Calculated properties

formula & symmetry & method & remark & ΔH$_f$ [eV atom⁻¹] \\
\hline
CaRhSi$_5$ & P4/mmm & HSE06 & - & -0.1 \\
Zn$_3$IrSn$_8$ & Pm$\bar{3}$m & HSE06 & - & 0.0 \\
GdAuF$_6$ & R$\bar{3}$ & r2SCAN & doubtful: it relaxed to a cell whose proportions differ from the given one's by over 8% & -2.6 \\
Ti$_4$SnPN$_2$ & P$\bar{6}$m2 & r2SCAN & - & -1.4 \\
MnGa$_2$ & P6/mmm & LDA & doubtful: it includes the strain energy of another functional's geometry & 0.2 \\
TlAsSe2 & R3m, rhombohedral & vdW-DF3-opt1 & - & -0.2 \\
MnNi$_5$Sn$_2$N$_2$ & I4/mmm & SevenNet-l3i5 (machine-learned potential) & - & -0.1 \\
Mg$_2$ScWO$_6$ & R3 & r²SCAN+D3(BJ)-ATM & - & -2.9 \\
Ag$_4$Cd$_2$Si$_2$SeS$_7$ & Pm & AM05 & doubtful: it includes the strain energy of another functional's geometry & -0.4 \\
Zr2TiVN4 & P3m1 & vdW-DF3-opt2 & - & -1.6 \\
GaPTe2 & R-3m & PET-OMat-S (machine-learned potential) & - & 0.0 \\
Sc$_3$AlSi$_2$ & Immm & r²SCAN+rVV10 & - & -0.8 \\
Ag$_2$GeSiS$_4$ & Fmm2 & LDA & - & -0.4 \\
Pd$_2$B & I4/mcm & LDA & - & -0.1 \\
MoWRh4Cu2 & Cmmm & r²SCAN+SOC & - & -0.1 \\
Pt$_2$CuZn & Cmmm & HSE06 & - & -0.5 \\